{"compound": "surface step Mo(CH2CHCHCH2)* + O* → Mo(CH2CHCCH2)* + OH* on the (110) face of molybdenum", "method": "harmonic transition-state theory on r2SCAN+rVV10//rev-vdW-DF2", "remark": "the same calculation in rev-vdW-DF2 missed its lab check on barriers; a bond is so stretched that an adsorbate may be little more than its pieces", "log10 of the backward rate constant in s⁻¹ (300 °C, per site at unit coverages)": 5.8}